Ca₂PbWO₆ (C2/m, monoclinic); HSEsol; volume 13.9 Å³ per atom
InGaB₂Sb₄ (Amm2, orthorhombic); PBEsol; volume 24.1 Å³ per atom
TaCuGe2 (P4/mmm); MS1; volume 14.9 Å³ per atom
MoRu2Ni (P-6m2), at 4.5 GPa; HSE06; volume 13.0 Å³ per atom
TaGeSi (Fdd2, orthorhombic); GAM (remark: doubtful: it relaxed to a cell whose proportions differ from the given one's by over 8%); volume 14.4 Å³ per atom
Pd₃FeAg₂ (P4/mmm, tetragonal); BLYP; volume 16.8 Å³ per atom
Mg2SeTe (P-4m2); r²SCAN; volume 29.8 Å³ per atom
Ta₃Nb₃As₃Sb₂P (C2, monoclinic), at 2 GPa; PBEsol; volume 17.8 Å³ per atom
Ni₂BiPTe₂ (Pm, monoclinic); BEEF-vdW; volume 23.0 Å³ per atom
TiAg₂In₄ (P4/mmm, tetragonal); r2SCAN+rVV10; volume 20.8 Å³ per atom
HgSb₂Se₂Cl₂ (C2/m, monoclinic); PET-OMat-S (machine-learned potential) (remark: doubtful: it relaxed to a cell whose proportions differ from the given one's by over 8%); volume 32.1 Å³ per atom
CaSnPb₃S₅ (Imm2, orthorhombic); r2SCAN+rVV10; volume 25.3 Å³ per atom